HSE gives K2Pt3Se4 (space group Fmmm) a calculated minimum direct energy gap of 1.87 eV.
HSE gives NaMgP (space group Pnma) a calculated minimum direct energy gap of 2.54 eV.
r2SCAN+U gives GeVF6 (space group R-3) a calculated minimum direct energy gap of 2.18 eV.
HSE predicts that ST12 Ge has a calculated minimum direct energy gap of 0.96 eV.
HSE predicts that LiZnVO4 (space group I212121) has a calculated minimum direct energy gap of 4.84 eV.
r2SCAN+D4 gives CN2S2Cl2 (space group Pbca) a calculated minimum direct energy gap of 1.42 eV.
r²SCAN gives Tl2HgPdF6 (space group C2/m) a calculated minimum direct energy gap of 1.37 eV.
HSE gives Li3CaMg2N3 (space group R3m) a calculated minimum direct energy gap of 1.56 eV.
HSE predicts that NaHF2 (space group I4/mcm) has a calculated minimum direct energy gap of 9.49 eV.
HSE gives LiNbO3-type ZnSnO3 (space group R3c) a calculated minimum direct energy gap of 3.15 eV. When ZnSnO3 (R3c) is measured, the band gap is 3.4 eV.
HSE gives (H3O)AlF4 (space group C2/m) a calculated minimum direct energy gap of 9.50 eV.
HSE gives PbThF6 (space group P-6m2) a calculated minimum direct energy gap of 5.81 eV.
HSE gives MgV2O5 (space group Cmcm) a calculated minimum direct energy gap of 3.86 eV.
HSE gives SrZnCl4 (space group I41/a) a calculated minimum direct energy gap of 6.06 eV.
HSE06+D3 gives Al4SiAs2S (space group I-42m) a calculated minimum direct energy gap of 2.03 eV and a calculated density of 3.06 g/cm^3.
HSE gives Y2Se3S (space group Pc) a calculated minimum direct energy gap of 1.66 eV.
GGA-PBE gives MgBe2F6 (space group I-42m) a calculated minimum direct energy gap of 7.22 eV.
r2SCAN+U predicts that MnTeO5 (space group P-1) has a calculated minimum direct energy gap of 1.42 eV.
GGA-PBE gives bismuthinite (Bi2S3) (space group Pnma) a calculated minimum direct energy gap of 1.38 eV. Measurements on Bi2S3 (Pnma) find a smallest direct gap of 1.7 eV (electrodeposited film).
HSE predicts that LiCuSc2Se4 (space group R3m) has a calculated minimum direct energy gap of 2.18 eV.
r2SCAN+U gives Ca2MnFe2O8 (space group C2) a calculated minimum direct energy gap of 1.25 eV.
HSE gives PtS2 (space group Fd-3m) a calculated minimum direct energy gap of 2.22 eV.
PBE0 gives RbAuBr3 (space group C2/m) a calculated minimum direct energy gap of 2.71 eV and a calculated density of 4.67 g/cm^3.
r²SCAN gives cubic CsCaBr3 a calculated minimum direct energy gap of 5.46 eV.